Calculations on a free-standing 1.09 nm diameter [2-1-10] nanowire of WC (space group P-6m2) (26 atoms per repeat, as W13C13) with RPBE on rescaled r2SCAN geometries (remark: not checked against measurements) yield an energy ΔE above the bulk crystalline phase (T = 0 K) of 0.878 eV atom⁻¹ and a surface excess energy based on nominal area at 0 K of 3.62 J m⁻².
Calculations on an O atom (bonded to 1 In, 1 Ga and 1 Zn; to 1 In and 2 Ga without the defect; 3.98 Å from the defect) at an O vacancy (charge +2; the missing O was bonded to 1 Ga and 2 Zn; nearest metals Zn at 2.2 Å, Ga at 2.5 Å, Zn at 2.8 Å, Ga at 3.1 Å and Ga at 3.5 Å) in glassy InGaZnO4 with DFT (r2SCAN) (remark: such values missed their lab check; a learned potential made the glass) yield an electric quadrupole coupling constant C_Q of the O-17 nucleus of 5.10 MHz and an asymmetry parameter of the nuclear quadrupole interaction of 0.57.
With PBEsol on rescaled r2SCAN geometries, we obtain for He migration by the interstitial mechanism in NiSi (space group Pnma) (on the way He takes a site of Si and pushes that atom out) (remark: not checked against measurements) a migration energy for three-dimensional diffusion excluding zero-point energy of 1.29 eV and a 3D diffusion barrier with r2SCAN zero-point correction of 1.23 eV.
With ωB97M-V//r2SCAN+rVV10, we obtain for the reaction Ru(cymene)(chd) → Ru(cymene)* + chd (Ru(cymene)(chd) = (1,3-cyclohexadiene)(p-cymene)ruthenium) on methylated amorphous SiO2 (a model of SiOCH), with 2.8 Si-CH3 and 1.4 OH per nm² (1.45 nm² cell) (remark: not checked against measurements; one patch of a glass that a learned potential made; the slab may have a lower form) an energy of the separated products relative to the separated reactants of 2.71 eV.
Calculations on a Ti atom (in I3Ti; bonded to 3 I, and to 3 Si of the surface) of reacted TiI4 (split into I3Ti (on Si) and I (on Si)) on clean Si(100)-p(2×2) surface with asymmetric dimers (adsorbed at an areal density of 0.85/nm²) with r2SCAN ΔSCF on r2SCAN+rVV10 geometries (remark: not checked against measurements; other products may be lower; less sure, as electrons probably drifted into a level that the hole pulls down; less sure for a transition metal in a compound) yield a core-level Ti 2p3/2 binding-energy shift (relative to Ti bonded to 4 I in gaseous titanium tetraiodide) of -3.00 eV and a final-state (screening) part of the Ti 2p3/2 shift (relative to Ti bonded to 4 I in gaseous titanium tetraiodide) of -2.29 eV.
Calculations on single Re atom on freestanding pristine monolayer 1T-HfS2 (relaxed adsorption geometry) with r2SCAN+rVV10 yield a net Bader charge of Re of 0.39 e, a Hirshfeld magnetic moment of Re of 0.79 μB, a total magnetic moment of 1 μB, a shortest rhenium–sulfur distance of 2.28 Å and a shortest rhenium–hafnium distance of 2.85 Å.
With transition-state theory on r2SCAN+rVV10, we obtain for the reaction Hf(MeCp)2Me(OMe) → Hf(MeCp)2(OMe)* + Me* (Hf(MeCp)2Me(OMe) = methoxo(methyl)bis(methylcyclopentadienyl)hafnium) at a full inhibitor layer of (dimethylamino)trimethylsilane (bound by SiMe3(NMe2) → SiC5H14N* + ½ H2; 2.0 per nm²) on bare (110) face of tungsten (10 Pa gas pressure, 1.48 nm² cell) (remark: not checked against measurements; an unconfirmed saddle; the inhibitors move aside, over an unknown barrier; with estimated vibrations) a log10 of the prefactor of the reaction from the adsorbed state in s⁻¹ at 250 °C of 9.7 and a log10 of the surface reaction rate constant relative to the adsorbed state, k in s⁻¹, T = 250 °C of -6.7.
Calculations on electron attachment to an isolated HfCl3(OH) molecule with dissociation into neutral HfCl3 and the OH⁻ anion with PBE0-D3(BJ)//ωB97X-D3(BJ) (remark: not checked against measurements) yield a 0 K thermochemical threshold energy of 4.05 eV.
Calculations on the gas-phase reaction Ru(dmbd)(CO)2 + Si(OH)(NH2)3 → RuH(OSi(NH2)3)(dmbd)(CO)2 (second reactant: a molecular model of a silanol on nitride; surface modeled: silicon nitride; dmbd: 2,3-dimethylbutadiene) with ωB97M-V//ωB97X-D3(BJ) yield an Eckart tunneling coefficient of the highest-lying transition state at 100 °C of 2.9, an Eckart tunneling coefficient of the highest-lying transition state at 200 °C of 1.9, an Eckart tunneling coefficient of the highest-lying transition state at 300 °C of 1.5 and an Eckart tunneling coefficient of the highest-lying transition state at 400 °C of 1.3.
With DFT (PBEsol), we obtain for the band of the antisymmetric deformation of CH3 bonded to C (2 modes per cell) at the reacting site after the step EtSH → SEt* + H* (EtSH dissociates at a bond to H) on bare (0001)-oriented Ru (cell covering 1.0 square nanometres) (remark: not checked against measurements; the product may have lower forms) an infrared intensity per cell for polarization perpendicular to the surface of 3.5 km/mol.
Calculations on a free-standing HfO2 slab (parent phase: cubic Fm-3m, orientation: (110), cation layers: 8) (bare surfaces) with HSE06 on r2SCAN+rVV10 geometries (remark: not checked against measurements; the film left that phase as it relaxed, and what it became depends on the search) yield a surface excess energy per unit area relative to the parent crystal, averaged over both sides of 1.184 J m⁻², an energy difference E − Em (m: bulk monoclinic P21/c phase) of 568.9 meV per cation and an abs. face-to-face vacuum-level offset of 0.00 eV.
With DFT (r2SCAN), we obtain for molybdenum (Mo) (space group Im-3m, cubic) (stretched along [100] with all other stress components relaxed to a constant 4 GPa hydrostatic pressure, stress and strain in excess of their hydrostatic values) a [010] lateral strain at a longitudinal tensile strain of 1% of -0.3 %, a [010] lateral strain at a longitudinal tensile strain of 2.5% of -0.6 %, a [010] lateral strain at a longitudinal tensile strain of 5% of -1.2 %, a [010] lateral strain at a longitudinal tensile strain of 7.5% of -1.8 %, a [010] lateral strain at a longitudinal tensile strain of 10% of -2.5 % and a [010] lateral strain at a longitudinal tensile strain of 12.5% of -3.3 %.
With TASK, we obtain for threefold-coordinated Si atom bonded to two Si and one O, close to the interface of Hf0.5Zr0.5O2/SiO2 on Si(001) (interface 4 (lower Si(001) face in contact with SiO2), 0.5 Å into the Si) (remark: one site in one model; one charge is only metastable; the same calculation in HSE06 failed its lab check) a Fermi energy relative to the Si VBM at which charge states +1 and 0 are equally stable of -0.18 eV.
With B2GP-PLYP-D3(BJ)//ωB97X-D3(BJ), we obtain for the process AlF(OH)(g) + e⁻ → Al(OH)(g) + F⁺(g) + 2e⁻ (remark: not checked against measurements) a 0 K thermochemical threshold energy of 22.01 eV.
Calculations on a neutral Cd atom interacting with a neutral Tl atom in vacuum (lowest electronic state found, unrestricted calculation) with scalar-relativistic r2SCAN yield a net number of unpaired spins at a separation of 1.5 Å of 3, a net number of unpaired spins at a separation of 1.6 Å of 1, a net number of unpaired spins at a separation of 1.8 Å of 1, a net number of unpaired spins at a separation of 2 Å of 1, a net number of unpaired spins at a separation of 2.2 Å of 1 and a net number of unpaired spins at a separation of 2.4 Å of 1.
With harmonic transition-state theory on rev-vdW-DF2, we obtain for the reaction RhCl3* → RhCl2* + Cl* on Si-terminated MnP-type RhSi(011) (axes b < a < c) precovered with 3.8 N(CH3)2 per nm² (1.58 nm² of surface per periodic cell) (remark: this method missed its lab check on clean surfaces' barriers; the layer rearranges into a higher form than its reference, and a lower one may exist; an adsorbed state may be short-lived; it may split as it lands; may be too fast, as any rise to the separated fragments isn't counted) a decadic logarithm of the forward rate coefficient in s⁻¹ at 200 °C of 10.0, a decadic logarithm of the forward rate coefficient in s⁻¹ at 300 °C of 10.4 and a decadic logarithm of the forward rate coefficient in s⁻¹ at 400 °C of 10.8.